Computed values

* short-circuited Ru(0001)/Hf0.5Zr0.5O2(111)/Ru(0001) capacitor with a polar Pca2_1 film, 6 cation planes thick, ordered alloy, hcp Ru strained to fit the film, abrupt single-domain model, polarization counted from cubic fluorite, with Zn in place of all the outermost cations and 1 O removed for each outermost cation at its top interface, polarized away from the top interface: r²SCAN+rVV10 (remark: not checked against measurements) out-of-plane electric field in the film (negative if it opposes the polarization) -6.8 MV/cm
* orthorhombic (Pca2_1) Hf0.5Zr0.5O2(001) ferroelectric capacitor with Ti-terminated TiN(111) electrodes at zero bias, 8 cation layers thick, ordered alloy, rock-salt TiN strained to match the film, abrupt interfaces, single domain, polarization referenced to cubic fluorite, 1/2 extra F per outermost cation at the top interface, polarization pointing toward that interface: r²SCAN+rVV10 (remark: not checked against measurements; sensitive to spin) out-of-plane electric field in the film (negative if it opposes the polarization) -0.8 MV/cm
* short-circuited W(110)/Hf0.5Zr0.5O2(001)/W(110) capacitor with a polar Pca2_1 film, d = 8 cation planes, ordered, bcc W strained to the film, ideal abrupt interfaces, one domain, P counted from cubic fluorite, top interface with V in place of all outermost cations and 1/2 extra O per outermost cation, polarized away from the top interface: LDA on r²SCAN+rVV10 geometries (remark: not checked against measurements; sensitive to spin) out-of-plane electric field in the film (negative if it opposes the polarization) -0.4 MV/cm
* FE Hf0.5Zr0.5O2(111) (Pca2_1) between (111)-oriented platinum plates with no voltage across them, film thickness 10 cation planes, chemically ordered alloy, face-centered cubic platinum strained in-plane to match the film, atomically sharp interfaces, single-domain state, P measured from cubic fluorite: LDA on r²SCAN+rVV10 geometries (remark: not checked against measurements; an electrode reconstructed) out-of-plane electric field in the film (negative if it opposes the polarization) -0.1 MV/cm